Within r²SCAN, Na₂AlNiO₄ (No. 10) (remark: not the ground state) is found to have a smallest first-neighbour distance of nickel of 1.898 angstrom and a longest center-to-vertex distance in the Ni coordination polyhedron of 2.021 angstrom.
Within r²SCAN, TiWNiAl5 (P2) is found to have a smallest first-neighbour distance of nickel of 2.630 angstrom and a longest center-to-vertex distance in the Ni coordination polyhedron of 2.879 angstrom.